{"formula": "am-InGaZnO4", "case": "Zn atom (bonded to 4 O; 3.12 Å from the defect) at interstitial H (charge -1; as a hydroxyl; nearest metals Zn at 2.5 Å, Ga at 2.7 Å, Zn at 2.7 Å, In at 2.8 Å and Zn at 2.8 Å)", "xc": "LAK on r2SCAN geometries", "remark": "such values missed their lab check; a learned potential made the glass; metals trap two of the electrons, and in HSE06 such forms are almost never as stable as charge +1; includes a lasting rearrangement of the glass", "quadrupole coupling C_Q of ⁶⁷Zn [MHz]": 29.3}